Simulation summary

| Compound | Space group | Theory | Remark | Bulk/shear modulus ratio | Longitudinal acoustic velocity [km s⁻¹] | Shear wave velocity [km s⁻¹] | Mean acoustic wave velocity [km s⁻¹] | Debye characteristic temperature [K] | Minimum lattice thermal conductivity κ<sub>min</sub> [W m-1 K-1] |
|---|---|---|---|---|---|---|---|---|---|
| kappa-phase Hf<sub>9</sub>W<sub>4</sub>Ni | - | r²SCAN | metallic, and in good metals electrons carry most of the heat | 2.50 | 4.04 | 2.07 | 2.31 | 255 | 0.62 |
| CaPdTeO<sub>6</sub> | P-31c, no. 163 | r²SCAN | - | 2.01 | 5.96 | 3.26 | 3.64 | 461 | 1.3 |